Calculated properties

## isolated Na adatom on single-layer WS2
r²SCAN+rVV10 results
distance to the closest S atom at the energetically most favorable site: 2.79 Å
vertical adatom height in the most favourable adsorption site, referenced to the clean surface's outermost atom: 2.11 Å
net Bader charge at the lowest-energy adsorption site: 0.82 e
magnitude of the Hirshfeld atomic spin population N↑ − N↓ of the adatom at the minimum-energy site: 0.12 μB